Simulation summary

With PET-MAD-S 1.6 (machine-learned potential), we obtain for Na2BeGeSe2S2 (C2) a volume of 22.4 Å³/atom.